Computed values

With LAK on r²SCAN geometries, we obtain for an O atom (bonded to 2 In and 1 Ga; to 2 In, 1 Ga and 1 Zn without the defect; 2.14 Å from the defect) at an O vacancy holding two H (charge +2; as one H on metal and a hydroxyl; the missing O was bonded to 3 Zn; nearest metals Zn at 1.8 Å, Zn at 2.2 Å, Zn at 2.5 Å, Zn at 3.2 Å and In at 3.7 Å) in a-InGaZnO4 (cooling rate 270 K/ps) (remark: such values missed their lab check; a learned potential made the glass) a ¹⁷O NMR quadrupolar coupling parameter C_Q of 3.16 MHz.